Computed values

C on O's site in monoclinic HfO2 [P21/c] (threefold O site, charge +4, C relaxed off the site, like an interstitial beside a vacancy) was studied in DFT (PBEsol), where its d(C–Hf) for the 2nd closest Hf neighboring C or its starting site equals 2.56 Å, its spring constant for stretching between carbon and the 2nd closest hafnium atom adjacent to it or to its initial position equals 1.5 eV/Å², its carbon–hafnium separation (3rd closest Hf atom neighbouring C or its initial position) equals 2.65 Å, its C–Hf stretching force constant for the 3rd nearest Hf among the neighbors of C and of its initial site equals 3.2 eV/Å², its C–O distance (4th nearest O among the neighbors of C and of its original site) equals 2.79 Å and its longitudinal spring constant between carbon and its 4th nearest oxygen atom among the neighbors of its relaxed and initial positions equals 0.8 eV/Å².